First-principles data

Na2Li2PbSb2 in R-3m, (10-11) surface, 8.4 Å film
functional: PBEsol
surface energy: 0.54 J/m2

TiCoNi₂Al₂ in Cmmm, orthorhombic, (010) surface, 12.4 Å film
functional: PBEsol
surface energy: 1.59 J/m2

Ga2Al3As4Sb in Imm2, (010) surface, 4.1 Å film
functional: r2SCAN
surface energy: 0.61 J/m2

Cs₅H₄Br in C2/m, monoclinic, (100) surface, 13.2 Å film
functional: PBEsol
surface energy: 0.17 J/m2

Cs2ZrCl4Br2 in C2/m, (001) surface, 12.2 Å film
functional: r2SCAN
surface energy: 0.06 J/m2

Pd₈In in I4/mmm, tetragonal, (110) surface, 17.6 Å film
functional: BEEF-vdW
remark: doubtful: it includes the strain energy of another functional's geometry
surface energy: 1.42 J/m2

Al2B2N3As in Cm, (010) surface, 6.6 Å film
functional: PBEsol
surface energy: 1.12 J/m2

RhCu in I4₁/amd, tetragonal, (101) surface, 9.9 Å film
functional: SevenNet-l3i5 (machine-learned potential)
surface energy: 1.63 J/m2

cubic mercuric fluoride, (110) surface, 3.9 Å film
functional: HSE06
surface energy: 0.33 J/m2

Ru₂NiCu₅ in P3m1, trigonal, (112̄0) surface, 5.1 Å film
functional: PBEsol
surface energy: 2.32 J/m2

Ta₄Ga₂N in Pbam, orthorhombic, (100) surface, 10.8 Å film
functional: PBEsol
surface energy: 2.85 J/m2

Ge₂Si₂C in Cm, monoclinic, (010) surface, 7.2 Å film
functional: vdW-DF3-opt1
remark: doubtful: it includes the strain energy of another functional's geometry
surface energy: 1.38 J/m2

RbBeI₃ in C2/m, monoclinic, (001) surface, 18.0 Å film
functional: HSE06
surface energy: 0.03 J/m2

PtCu₂Al in I4̄m2, tetragonal, (100) surface, 7.5 Å film
functional: EAM (force field)
surface energy: 1.83 J/m2

LaGa₃ in C2/m, monoclinic, (001) surface, 13.9 Å film
functional: PBEsol
surface energy: 1.08 J/m2

CdHg2Zn2Se5 in Imm2, (100) surface, 6.2 Å film
functional: r2SCAN
surface energy: 0.33 J/m2

Pd₃Ni₇ in C2/m, monoclinic, (100) surface, 6.4 Å film
functional: MEAM (force field)
surface energy: 1.85 J/m2

Zr2In in C2/m, (001) surface, 13.8 Å film
functional: PBEsol
surface energy: 1.54 J/m2

Pt₃Cu₂In in Cmmm, orthorhombic, (010) surface, 18.1 Å film
functional: r2SCAN
surface energy: 1.49 J/m2

RuNi2Cu in R3m, (11-20) surface, 3.8 Å film
functional: PBEsol
surface energy: 2.60 J/m2

MgVRu₂ in P4/mmm, tetragonal, (110) surface, 4.2 Å film
functional: optB88-vdW
remark: doubtful: it includes the strain energy of another functional's geometry
surface energy: 2.36 J/m2

Ti₃MoC₄ in R3̄m, rhombohedral, (112̄0) surface, 4.6 Å film
functional: r2SCAN
surface energy: 3.62 J/m2

ScAsTe in Pnma, orthorhombic, (010) surface, 9.7 Å film
functional: MACE-MPA-0 (machine-learned potential)
surface energy: 0.73 J/m2

Y₂Sb in I4/mmm, tetragonal, (100) surface, 8.7 Å film
functional: r2SCAN
surface energy: 0.98 J/m2

Nb₃Ag₂ in I4/mmm, tetragonal, (110) surface, 9.5 Å film
functional: vdW-DF3-opt1
remark: doubtful: it includes the strain energy of another functional's geometry
surface energy: 1.92 J/m2

MgMn₂F₆ in R3̄, rhombohedral, (0001) surface, 10.1 Å film
functional: PBEsol+SOC
remark: doubtful: it includes the strain energy of another functional's geometry
surface energy: 0.15 J/m2

Li₂ZnSiS₄ in I4̄, tetragonal, (100) surface, 5.5 Å film
functional: HSE06
surface energy: 0.52 J/m2

Rh₃Al in I4/mmm, tetragonal, (100) surface, 7.6 Å film
functional: r2SCAN
surface energy: 2.43 J/m2

Hf₅Fe₄Pd in P4/mmm, tetragonal, (110) surface, 8.7 Å film
functional: PBEsol
surface energy: 2.23 J/m2

Ca2MnN3 in P-1, (001) surface, 5.8 Å film
functional: PBEsol
surface energy: 1.06 J/m2

Co5Ga6 in Immm, (001) surface, 18.0 Å film
functional: r2SCAN
surface energy: 1.56 J/m2

Zr2TiN2 in C2/m, (001) surface, 11.3 Å film
functional: r2SCAN
surface energy: 2.29 J/m2